DFT results

According to GGA-PBEsol, rhombohedral GaBAsSb (R3m) has an electron band mass of 0.30 m_e.